## surface obtained by adding 0.8 HBr units per nm² to clean Si(100) with p(2×2) dimer buckling, recoil ejection of SiH from the surface, SiH group with 3 Si–Si bonds to the solid and its Si at 2.02 Å below the outermost atom, launched as a whole along the outward normal, 1.18 nm² surface cell, T = 0 K
r2SCAN results
remark: Bader's method divides the host's own bonds unreliably
Bader charge on the kicked Si atom before the kick: 0.76 e
mean partial charge from Bader analysis on the silicon attached to it before momentum transfer: 0.14 e